MgCdZn3Te5 [R3m], (11-20) surface, 8.8 Å film by HSE12s => calculated lowest direct band-gap energy E_dir 2.714 eV
CdSnZn2Te4 [I-4, No. 82] by HISS+SOC => calculated lowest direct band-gap energy E_dir 1.807 eV
ordered RbCl0.8I0.2(110) surface [I4/mmm, No. 139], slab thickness = 10.1 Å by DFT-HSE06 => calculated lowest direct band-gap energy E_dir 5.082 eV
Bi2SSe2(001) surface [Pnma, No. 62], slab thickness = 5.8 Å by DFT-HSE06 => calculated lowest direct band-gap energy E_dir 1.545 eV